Simulation summary

HSE06-D3(BJ)//r2SCAN+rVV10 run on (110) face of rutile TiO2 without adsorbates, reaction Ti* + 2 Al(CH3)3(g) → [2 Al in Ti's place, with 2 CH3 adsorbed]* + Ti(CH3)4(g) at a top Ti atom (originally bonded to 5 O), 1.15 nm² slab cell (remark: not checked against measurements; a state may be metastable; sensitive to the slab's thickness; the new atom lies far from the old one's site) finished: conversion energy ΔE_conv = -1.90 eV